DFT results

| Formula | Symmetry | Case | Method | Remark | Result |
|---|---|---|---|---|---|
| Pd5Ni | P4/mmm | (101)-oriented surface, 7.9 Å film | HISS | - | magnetization M 0.55 μB/atom |
| Ta2W4Mo | R-3m | Nb at the W position (Nb_W) (next to 3 Mo, 4 Ta and 7 W), 1 in 16 | HSE06 | - | substitutional energy 0.17 eV |
| Mg14YSn | P-6m2 | neutral Mg vacancy defect (Vac_Mg) (next to 10 Mg and 2 Sn), 32-atom cell | HSE06 | - | near-Fermi-level density of states (DOS, window half-width ≈ 0.4 eV) 0.440 states/eV per atom |
| Pd2AuCu4 | Cmcm | - | EAM (force field) | doubtful: it relaxed to a cell whose proportions differ from the given one's by over 8% | volume 13.6 A^3/atom |
| HfW2TiSi4 | Pm | - | BEEF-vdW | - | near-Fermi-level density of states (DOS, window half-width ≈ 0.4 eV) 0.449 states/eV per atom |
| AcOCl | P4/nmm | (100) surface, 6.3 Å film | PBEsol | - | surface formation energy 0.80 J/m^2 |
| TiCo3Al2 | P4/mmm | - | MACE-MPA-0 (machine-learned potential) | - | c44 113.8 GPa; Voigt-Reuss-Hill Poisson ratio ν_VRH 0.284; longitudinal wave velocity of the polycrystalline aggregate 6.760 km/s; polycrystalline shear wave velocity 3.714 km/s; θD from the mean sound velocity 535.9 K |
| cubic indium arsenide | F-43m | Mn at the In position (Mn_In), 25% Mn | r2SCAN+rVV10 | - | M_tot per cell 4 Bohr magnetons; maximum spin magnetic moment on a single atom 4.042 Bohr magnetons |